Computed values

r²SCAN+rVV10 predicts that the reaction GeH2(g) → GeH2* (addition to dangling bonds; the Ge atom bridges the two sites) at two bonded surface atoms (bare Si and bare Si) on otherwise H-passivated Si(110) surface (periodic surface cell, 1.25 nm²) (remark: this method missed its lab check on barriers; no saddle was found) has a ΔE‡ (from the start of the path) of 0.00 eV. rev-vdW-DF2//r²SCAN+rVV10 gives the reaction Si-H* + MoO2Cl2 → Si-MoO2Cl* + HCl (ligand exchange on a hydrogen-ended surface) on H-terminated Si0.5Ge0.5(100)-(2×1) with one H per dimer atom (periodic surface cell, 1.22 nm²) (remark: not checked against measurements; one random arrangement of the alloy) an activation barrier from the adsorbed state of 1.22 eV, an apparent activation energy (TS relative to the separated reactants) of 0.83 eV, a reverse barrier height with respect to the products in their adsorbed state of 0.54 eV and an overall kinetic barrier for reaction and desorption (largest cumulative climb between any state and a later one) of 1.22 eV.